First-principles data

With r²SCAN, we obtain for Ag2CuAsO4 [P1] (remark: signs depend on the cell's orientation) a d21 coefficient of -11.1 pC/N, a d22 coefficient of 4.9 pC/N, a d23 coefficient of 8.5 pC/N, a d24 coefficient of -3.8 pC/N, a d25 coefficient of 9.6 pC/N and a d26 coefficient of -4.3 pC/N.
Calculations on Ga2AlCrO6 [R3] with r²SCAN+U and HSE06 (remark: signs depend on the cell's orientation) yield a d11 coefficient of -0.3 pC/N, a d14 coefficient of -0.7 pC/N, a d15 coefficient of -4.3 pC/N, a d22 coefficient of -1.1 pC/N, a d31 coefficient of -1.0 pC/N and a d33 coefficient of 1.4 pC/N.
With r²SCAN, we obtain for GeSiS4 [I-4] (remark: signs depend on the cell's orientation) a d14 coefficient of 0.3 pC/N, a d15 coefficient of 0.2 pC/N, a d31 coefficient of -0.2 pC/N and a d36 coefficient of 10.3 pC/N.
With r²SCAN+U and HSE06, we obtain for Ca2CrO3(PO4) [Cm] (remark: signs depend on the cell's orientation) a d31 coefficient of 1.4 pC/N, a d32 coefficient of -2.5 pC/N, a d33 coefficient of 0.7 pC/N and a d35 coefficient of 0.2 pC/N.
Calculations on Ga5P3Se2S [Pmm2] with r²SCAN (remark: signs depend on the cell's orientation) yield a d15 coefficient of 4.3 pC/N, a d24 coefficient of 4.9 pC/N, a d31 coefficient of 1.1 pC/N, a d32 coefficient of 0.1 pC/N and a d33 coefficient of -0.1 pC/N.
With r²SCAN+U and HSE06, we obtain for Sr3FeSbO7 [I4mm] (remark: signs depend on the cell's orientation) a d15 coefficient of -10.9 pC/N, a d31 coefficient of 2.3 pC/N and a d33 coefficient of -12.0 pC/N.
Calculations on FeAlTiO5 [Cmc21] with r²SCAN+U and HSE06 (remark: signs depend on the cell's orientation) yield a d15 coefficient of -0.5 pC/N, a d24 coefficient of 3.5 pC/N, a d31 coefficient of 1.1 pC/N, a d32 coefficient of -1.2 pC/N and a d33 coefficient of 0.1 pC/N.
Calculations on NaNd3GeS7 [P6_3] with r²SCAN (remark: signs depend on the cell's orientation) yield a d14 coefficient of -2.3 pC/N, a d15 coefficient of -4.9 pC/N, a d31 coefficient of -10.4 pC/N and a d33 coefficient of 23.0 pC/N.